Computed values

At the vdW-DF3-opt1 level, ZrPt6Sn (P4/mmm) shows a density of electronic states g(E) within roughly 0.4 eV on either side of the Fermi level of 0.318 states/eV per atom. At the r2SCAN meta-GGA level, Pd-site Pt in PdNi4Cu3 (P2/c) (1 in 4) shows a density of electronic states g(E) within roughly 0.4 eV on either side of the Fermi level of 0.859 states/eV per atom, a total spin moment m_s of the cell of 11.1 μB and a maximum site-projected spin moment of 0.724 μB. At the HSE06 hybrid DFT level, Zn2Pt19Ag15 (Cm) (far pair) (remark: doubtful: it includes the strain energy of another functional's geometry) shows a pair interaction energy (negative = attractive) of -0.196 eV. According to r2SCAN meta-GGA, the (110) BaYIn2 surface (P4/mmm) (13.8 Å film) has a density of electronic states g(E) within roughly 0.2 eV on either side of the Fermi level of 0.723 states/eV per atom.